r2SCAN+rVV10 gives Cr_Al in ordered AlSb₀.₇₅As₀.₂₅ in P4̄3m (ordered alloy) a minimum Cr–As interatomic distance in charge state +1 of 2.46 Å, a displacement of Cr from the lattice site in charge state +1 of 0.15 Å, a minimum Cr–As interatomic distance in charge state 0 of 2.49 Å, a displacement of Cr from the lattice site in charge state 0 of 0.21 Å, a minimum Cr–As interatomic distance in charge state -1 of 2.51 Å and a displacement of Cr from the lattice site in charge state -1 of 0.18 Å.